{"formula": "cubic RbCl(110) on top of tetragonal Ba2PbO4(110), fit 2", "xc": "r²SCAN+rVV10 with HSE06 band edges", "valence band discontinuity ΔEv (positive if higher in RbCl) [eV]": -1.28, "conduction band discontinuity ΔEc (positive if higher in RbCl) [eV]": 2.60}
{"formula": "F-43m ErNiSb(110) on P42/mnm TiO2(110)", "xc": "r²SCAN+rVV10 with HSE06 band edges", "remark": "4f levels left out", "valence band discontinuity ΔEv (positive if higher in ErNiSb) [eV]": 3.07, "conduction band discontinuity ΔEc (positive if higher in ErNiSb) [eV]": 0.0899}